Calculated properties

- clean TiN (100) facet, reaction MoO2Cl2 → MoO2Cl* + Cl* at a full inhibitor layer of hexafluoroacetylacetone (enol) (bound by Hhfac → C5HO2F6* + ½ H2; 2.8 per nm²), less one molecule per cell,, 1.78 nm² cell, gas at 10 Pa: transition-state theory on optB88-vdW//r2SCAN+rVV10 (remark: not checked against measurements; its electronic state is in doubt; the product can fall back, so it assumes a further step that takes 1 s; with estimated vibrations) log10 of the net rate per site in s⁻¹, ignoring competing reactions (250 °C) -3.8, log10 of the net rate per site in s⁻¹, ignoring competing reactions (400 °C) -2.8, log10 of the net rate per site in s⁻¹, ignoring competing reactions (550 °C) -2.2